Simulation summary

formula & system & theory & result \\
\hline
gaseous thd⁺ & singlet, rearranged, cation of: the neutral radical of the 2,2,6,6-tetramethyl-3,5-heptanedionato ligand & ωB97X-D3(BJ) & Hirshfeld net atomic charge on each oxygen -0.03 e \\
gaseous hfac⁻ & singlet, anion of: the neutral radical of the hexafluoroacetylacetonato ligand & ωB97X-D3(BJ) & Hirshfeld net atomic charge on each oxygen -0.32 e; minimum q$_{Hirshfeld}$ over C atoms not bonded to H 0.03 e; highest Hirshfeld (stockholder) charge on any C without a bound H 0.19 e; stockholder (Hirshfeld) charge on the CH group -0.20 e; Hirshfeld net atomic charge on each fluorine -0.10 e \\